Calculated properties

[a mean-field microkinetic model on rev-vdW-DF2 (worse than guessing on published processes)] thermal ALD of CoSi2 on Co/Si-terminated CoSi2(110) from Co(EtCp)2, then SiH4, doses: 10 Pa for 2 s then 100 Pa for 10 s, with 5 s purges (remark: this model missed its lab check; growth from the precursor alone may be false; the model has no sink for the precursor's carbon, so any that stays limits growth; no growth of CoSi2, with solid SiC favoured; that may be false, as this functional puts deposition too far uphill): net Co growth per cycle (200 °C) = 0.00 atoms/nm², net Si growth per cycle (200 °C) = 0.00 atoms/nm², net Co growth per cycle (300 °C) = 0.00 atoms/nm², net Si growth per cycle (300 °C) = 0.00 atoms/nm², net Co growth per cycle (400 °C) = 0.00 atoms/nm², net Si growth per cycle (400 °C) = 0.00 atoms/nm²